formula  system  method  remark  result
bare ruthenium (0001) substrate  band of the W-F stretch of F bonded to Ru and W (2 modes per cell) at the reacting site after the step WF4* → WF3* + F* (earlier: WF6 dissociates at its bond to F, then the fragment gives F to the face), cell covering 1.0 square nanometres  r²SCAN+rVV10  such values missed their lab check in r2SCAN+rVV10; the product may have lower forms  position of the band's lowest-lying mode in the harmonic approximation 507 cm-1; highest harmonic frequency in the band 523 cm-1
α-cristobalite SiO₂(101) slab bearing 4.9 single silanols (≡Si-OH) per square nanometer of surface  band of the antisymmetric C-H stretch of CH3 bonded to Si (6 modes per cell) at the reacting site before the step O-SiMe3* + SiCl4 → O-SiCl3* + SiMe3Cl (earlier: SiMe3(NMe2) binds at O-H and loses NMe2 as HNMe2), cell covering 1.6 square nanometres  r²SCAN+rVV10  such values missed their lab check in r2SCAN+rVV10  position of the band's lowest-lying mode in the harmonic approximation 3089 cm-1; highest harmonic frequency in the band 3098 cm-1; harmonic frequency ω seen with the IR field perpendicular to the surface plane 3097 cm-1; band position (harmonic, electric vector parallel to the surface) 3091 cm-1